DFT results

formula, space group, case, functional, remark, result
S2Se2SnZr, P-4, "neutral vacancy on the tin sublattice (next to 4 Se), periodic cell with 24 atoms", r²SCAN, -, calculated maximum bandgap in the neighbourhood of the Fermi energy 0.905 eV; calculated gap between the highest occupied and lowest unoccupied levels 0.905 eV
NbO8V2W, Cm, "fluorine atom occupying an oxygen lattice site (site 4 of 8), sublattice concentration 1/24", HSE, doubtful: it includes the strain energy of another functional's geometry, substitutional energy 0.0 eV